DD-r²SCAN run on HfZrO4 (Pc), interstitial O, net spin 0 μB at charge 0 and 1 μB at charge -1 (remark: a lower electronic state was found; one charge is never the lowest (negative U); such values missed their lab check) finished: relaxation energy (charge 0, from the geometry of charge -1) = 2.92 eV, Huang Rhys factor (charge 0, from the geometry of charge -1) = 48, effective phonon energy (charge 0, along the 0/-1 configuration coordinate) = 59 meV, effective phonon energy (charge -1, along the 0/-1 configuration coordinate) = 43 meV
hybrid DFT (HSE06) run on β-Si3N4, Ta interstitial (Ta(i)), M_tot = 2 μ_B at q = +3, M_tot = 3 μ_B at q = +2 (remark: such values missed their lab check) finished: relaxation energy (charge +3, from the geometry of charge +2) = 0.47 eV, Huang Rhys factor (charge +3, from the geometry of charge +2) = 5.1, effective phonon energy (charge +3, along the +3/+2 configuration coordinate) = 74 meV, relaxation energy (charge +2, from the geometry of charge +3) = 0.47 eV, Huang Rhys factor (charge +2, from the geometry of charge +3) = 5.1, effective phonon energy (charge +2, along the +3/+2 configuration coordinate) = 73 meV
DD-r²SCAN run on wurtzite AlN (P63mc), vacancy-C pair (V(Al)–C(N)), spin state with total moment 0 μB for defect charge 0 and 1 μB for defect charge -1, metastable form of the defect at charge -1 (remark: it has rearranged away from the named sites; one charge is never the lowest (negative U); the same atoms are lower as another defect; such values missed their lab check) finished: relaxation energy (charge 0, from the geometry of charge -1) = 1.02 eV, Huang Rhys factor (charge 0, from the geometry of charge -1) = 13, effective phonon energy (charge 0, along the 0/-1 configuration coordinate) = 76 meV, relaxation energy (charge -1, from the geometry of charge 0) = 0.98 eV, Huang Rhys factor (charge -1, from the geometry of charge 0) = 13, effective phonon energy (charge -1, along the 0/-1 configuration coordinate) = 72 meV
DD-r²SCAN run on C-type Y2O3, Ni replacing Y (Ni(Y)), Y site, CN = 6 (O), d_avg = 2.28 Å, M = 1 μB (q = -2), 0 μB (q = -3), metastable at q = -3 (remark: it has rearranged away from the named sites; such values missed their lab check) finished: relaxation energy (charge -2, from the geometry of charge -3) = 1.48 eV, Huang Rhys factor (charge -2, from the geometry of charge -3) = 47, effective phonon energy (charge -2, along the -2/-3 configuration coordinate) = 28 meV, effective phonon energy (charge -3, along the -2/-3 configuration coordinate) = 22 meV
DFT (r2SCAN) run on zinc-blende GaAs, vacancy-S pair (V(Ga)–S(As)), M_tot = 2 μ_B at q = 0, M_tot = 1 μ_B at q = -1 (remark: the spin is unsure; depends on the cell's size; from an extrapolated curve; such values missed their lab check) finished: relaxation energy (charge 0, from the geometry of charge -1) = 0.04 eV, Huang Rhys factor (charge 0, from the geometry of charge -1) = 3.7
DFT (r2SCAN) run on A-La2O3, Ge replacing La (Ge(La)), M_tot = 0 μ_B at q = -1, M_tot = 1 μ_B at q = -2 (remark: one charge is never the lowest (negative U); from an extrapolated curve; such values missed their lab check) finished: relaxation energy (charge -2, from the geometry of charge -1) = 1.63 eV
DD-r²SCAN run on zinc-blende ZnS (F-43m), N on S's site, net spin 1 μB at charge 0 and 0 μB at charge -1 (remark: such values missed their lab check) finished: relaxation energy (charge -1, from the geometry of charge 0) = 1.93 eV
DFT (r2SCAN) run on monoclinic InGaZnO4 (P2/m), vacancy-Al pair (V(Ga)–Al(Ga)), ordered cation arrangement, net magnetization 0 μB (q = -1), 1 μB (q = -2), local-minimum rather than ground-state structure for q = -1 (remark: one charge is never the lowest (negative U); a lower electronic state was found; less sure for a partly filled level; such values missed their lab check) finished: relaxation energy (charge -1, from the geometry of charge -2) = 0.45 eV, Huang Rhys factor (charge -1, from the geometry of charge -2) = 15, effective phonon energy (charge -1, along the -1/-2 configuration coordinate) = 17 meV, relaxation energy (charge -2, from the geometry of charge -1) = 0.32 eV, Huang Rhys factor (charge -2, from the geometry of charge -1) = 7.1, effective phonon energy (charge -2, along the -1/-2 configuration coordinate) = 18 meV
DFT (r2SCAN) run on beta-Ga2O3, vacancy-N pair (V(Ga)–N(O)), CN(Ga site) = 4 O at 1.84 Å on average, CN(O site) = 3 Ga at 1.91 Å on average, total moment 1 μ_B in the +3 charge state and 0 μ_B in the +2 charge state, using the metastable structure of the +2 charge state (remark: one charge is never the lowest (negative U); the same atoms are lower as another defect; it has rearranged away from the named sites; from an extrapolated curve; such values missed their lab check) finished: relaxation energy (charge +3, from the geometry of charge +2) = 1.85 eV, Huang Rhys factor (charge +3, from the geometry of charge +2) = 23
hybrid DFT (HSE06) run on diamond cubic Si, Ni-Sn pair (Ni(i)–Sn(Si)), M_tot = 1 μ_B at q = +1, M_tot = 0 μ_B at q = 0 (remark: the pair isn't bound at some charges; such values missed their lab check) finished: relaxation energy (charge +1, from the geometry of charge 0) = 0.10 eV, Huang Rhys factor (charge +1, from the geometry of charge 0) = 5.7, effective phonon energy (charge +1, along the +1/0 configuration coordinate) = 17 meV, relaxation energy (charge 0, from the geometry of charge +1) = 0.09 eV, Huang Rhys factor (charge 0, from the geometry of charge +1) = 5.8, effective phonon energy (charge 0, along the +1/0 configuration coordinate) = 16 meV
DD-r²SCAN run on baddeleyite-type HfO2, vacancy-Al pair (V(O)–Al(Hf)), 3-fold Hf-coordinated O site, mean distance 2.08 Å, total magnetic moment 0 μB for q = +1 and 1 μB for q = 0 (remark: such values missed their lab check) finished: relaxation energy (charge +1, from the geometry of charge 0) = 1.22 eV, Huang Rhys factor (charge +1, from the geometry of charge 0) = 39, effective phonon energy (charge +1, along the +1/0 configuration coordinate) = 26 meV, relaxation energy (charge 0, from the geometry of charge +1) = 1.18 eV, Huang Rhys factor (charge 0, from the geometry of charge +1) = 38, effective phonon energy (charge 0, along the +1/0 configuration coordinate) = 26 meV
HISS run on theta-Al2O3, Si replacing Al (Si(Al)), 4-fold O-coordinated Al site, mean distance 1.77 Å, total magnetic moment 0 μB for q = +1 and 1 μB for q = 0 (remark: one charge is never the lowest (negative U); such values missed their lab check) finished: relaxation energy (charge +1, from the geometry of charge 0) = 2.86 eV, Huang Rhys factor (charge +1, from the geometry of charge 0) = 45, effective phonon energy (charge +1, along the +1/0 configuration coordinate) = 61 meV, effective phonon energy (charge 0, along the +1/0 configuration coordinate) = 66 meV, emission width at 0 K (hole capture at charge 0) = 1.02 eV